Calculated properties

Q: What does DFT-PBEsol give for MgRhZn (space group P-62m)?
A: The ΔE_f is -0.30 eV atom⁻¹.

Q: What does r2SCAN+SOC give for Al₄N₂PSb (space group Cm, No. 8) (remark: doubtful: it includes the strain energy of another functional's geometry)?
A: The ΔE_f is -0.49 eV atom⁻¹.

Q: What does DFT-r2SCAN give for Ga₂S₂Se (space group Imm2, No. 44)?
A: The ΔE_f is -0.78 eV atom⁻¹.

Task: estimate the DFT-r2SCAN result for LaRhGe3 (space group I4mm).
Answer: ΔE_f -0.80 eV atom⁻¹

Q: What does MS0 give for half-Heusler ZrIrAs?
A: The ΔE_f is -1.02 eV atom⁻¹.

Task: estimate the PET-OMat-S (machine-learned potential) result for ScTiMn₄ (space group F4̄3m, No. 216).
Answer: ΔE_f -0.23 eV atom⁻¹

Task: estimate the DFT-r2SCAN result for Mg₂NiN₂ (space group Fmmm, No. 69).
Answer: ΔE_f -0.55 eV atom⁻¹

Q: What does DFT-HSE06 give for BaAl₃Si (space group I4mm, No. 107) (remark: doubtful: it includes the strain energy of another functional's geometry)?
A: The ΔE_f is -0.28 eV atom⁻¹.

Task: estimate the DFT-HSE06 result for Y₂ZnIn₃ (space group Cm, No. 8) (remark: doubtful: it includes the strain energy of another functional's geometry).
Answer: ΔE_f -0.53 eV atom⁻¹

Task: estimate the DFT-PBEsol result for MgCu2In (space group P4/mmm).
Answer: ΔE_f -0.04 eV atom⁻¹

Task: estimate the DFT-PBEsol result for Cu₂PbSeTe₂ (space group Cmc2₁, No. 36).
Answer: ΔE_f -0.08 eV atom⁻¹

Q: What does DFT-PBEsol give for YAg₃P (space group P4mm, No. 99)?
A: The ΔE_f is -0.41 eV atom⁻¹.